First-principles data

DFT-PBEsol run on AlB2 (space group P6/mmm) finished: density of electronic states g(E) within roughly 0.2 eV on either side of the Fermi level = 0.124 states/eV per atom
DFT-r2SCAN run on Cu4Ag5 (space group I4/mmm) finished: density of electronic states g(E) within roughly 0.2 eV on either side of the Fermi level = 0.265 states/eV per atom